Calculated properties

aqueous complexation reaction [V(H₂O)₆]³⁺ + HPO₄²⁻ = [V(H₂PO₄)(OH)(H₂O)₄]⁺ + H₂O, ligand, in any protonation state: phosphate by ωB97M-V/SMD//B3LYP-D4 with 12 explicit outer waters (remark: this method missed its lab check; the method's mean absolute error on like measurements is 2.5 log units) => lg K for complex formation at 25 °C 5.2, ΔG° of reaction at 25 °C -29.4 kJ/mol
the aqueous equilibrium [Bi(NH2OH)(H2O)7]³⁺ + NH2OH ⇌ [Bi(NH2OH)2(H2O)6]³⁺ + H2O, ligand, in any protonation state: hydroxylamine by ωB97M-V/SMD//B3LYP-D4 with 12 explicit outer waters plus a DLPNO-CCSD(T) correction found without them (remark: the same calculation in ωB97M-V/SMD missed its lab check; the method's mean absolute error on like measurements is 2.3 log units) => lg K for complex formation at 25 °C 3.3